Calculations on a (100)-oriented film of CdCsAs (about 9 Å thick (on the ordered crystal's own axes)) with LDA yield an EA of 2.46 eV.

With PBEsol, we obtain for the AlZn4Sc5 (110) surface (P4/mmm) (9.3 Å film) a workfunction of 3.83 eV.

With HSE06, we obtain for O-site H (H_O) in Al2MgO4 (I41/amd) (1 in 16) a calculated largest energy gap near the Fermi level of 4.701 eV, a calculated energy of the lowest unoccupied state relative to the highest occupied state of 1.610 eV, a total magnetic moment per cell of 1 μB and a highest spin moment of any atom of 0.107 μB.

Calculations on IrPt4NiSi4 (Pm) with PET-OMat-S (machine-learned potential) yield an atomic volume of 14.6 Å³/atom.

Calculations on a neutral vacant Sn site (Va_Sn) (site 1 of 3) in Sn3TiS5Se3 (P1) (24-atom cell) with HSE06+D3(BJ) (remark: doubtful: the average over energy may be far from the value at the Fermi level itself, and can even change the other way) yield a density of states N(E) averaged over approximately EF ± 0.4 eV of 0.113 states/eV per atom.

With vdW-DF-cx, we obtain for Cu-site Ag (Ag_Cu) in CuIr4 (I4/m) (1 in 8) a density of states N(E) averaged over approximately EF ± 0.4 eV of 0.947 states/eV per atom.

With rVV10, we obtain for a neutral vacant vanadium site (Va_V) in V2PdS2Se4 (C2/m) (27-atom cell) a density of states N(E) averaged over approximately EF ± 0.4 eV of 0.327 states/eV per atom.

With r2SCAN+D3(BJ), we obtain for ZnSr2O2I2 (I4/mmm) an atomic volume of 23.3 Å³/atom.

Calculations on a neutral O interstitial defect (O_i) in ordered Li3As0.5Sb0.5 (P-6m2) (24-atom cell, from the pure elements) with r2SCAN (remark: doubtful: it includes the strain energy of another functional's geometry) yield a defect formation energy of -2.58 eV.

Calculations on the (11-20) surface of La2PAs (R-3m) (6.4 Å film) with vdW-DF-C09 yield a density of states N(E) averaged over approximately EF ± 0.2 eV of 0.599 states/eV per atom.

With PBEsol, we obtain for a neutral vacant Al site (Va_Al) in Al3RhHf2 (R-3m) (24-atom cell, from the pure elements) a defect formation energy of 2.66 eV.

With PBEsol, we obtain for O-site F (F_O) in Pb2K2O3 (I213) (1 in 12) a calculated largest energy gap near the Fermi level of 0.987 eV and a calculated energy of the lowest unoccupied state relative to the highest occupied state of 0.000 eV.

With PET-OMat-S (machine-learned potential), we obtain for Ti-site Cd (Cd_Ti) in C54 TiSi2 (1 in 12) a substitution energy of 4.12 eV.

With PBEsol, we obtain for Au4Co4TiHf7 (Cm) a formation energy of -0.47 eV/atom.

Calculations on ZnCo2Y (R3m) with mBEEF yield a density of states N(E) averaged over approximately EF ± 0.2 eV of 0.512 states/eV per atom, a mean Fermi speed of 3.970 10⁵ m/s, a spin polarization around the Fermi energy of 3.73 % and a highest spin moment of any atom of 1.599 μB.

With SevenNet-l3i5 (machine-learned potential), we obtain for a neutral vacant Zn site (Va_Zn) in ZnCuPd3 (Cmcm) (30-atom cell, from the pure elements) a defect formation energy of 2.30 eV.

With HSE06, we obtain for Fe substituting for Ti in Ti3Sn (Pm-3m) (1 in 24) (remark: doubtful) a substitution energy of -2.20 eV.

With r2SCAN, we obtain for a neutral Ni-on-Cu antisite in CoNiCuSi (F-43m) (32-atom cell, from the pure elements) a defect formation energy of -0.14 eV.

With PBEsol, we obtain for Cu-site Rh (Rh_Cu) in delafossite CuYO2 (R-3m) (1 in 7) a substitution energy of 2.28 eV.

With HSE06, we obtain for the CrTi2 (101) surface (I4/mmm) (5.8 Å film) a calculated band gap of 0.00 eV.

With r2SCAN, we obtain for the Ti4C2SbP (11-20) surface (P-6m2) (6.3 Å film) a mean nearest-neighbor separation of 2.188 Å, a vertical distance between the film's topmost and bottommost nuclei of 5.684 Å and a minimum nearest-neighbour distance of 1.993 Å.

With vdW-DF-cx, we obtain for a neutral Zr-on-Zn antisite (Zr_Zn) in ZnMoZrHf (P4mm) (32-atom cell) a density of states N(E) averaged over approximately EF ± 0.4 eV of 0.861 states/eV per atom.

With r2SCAN+SOC, we obtain for the Nb4N5 (110) surface (I4/m) (9.7 Å film) (remark: doubtful) a workfunction of 3.43 eV.

Calculations on ZrAgKF6 (P312) with PBEsol0 yield a calculated largest energy gap near the Fermi level of 6.135 eV, a calculated energy of the lowest unoccupied state relative to the highest occupied state of 6.135 eV, a Voigt–Reuss–Hill shear modulus of 8.42 GPa, a Young's modulus E in the Hill approximation of 22.45 GPa, a second-order elastic constant C11 of 45.31 GPa and a second-order elastic constant C12 of 30.39 GPa.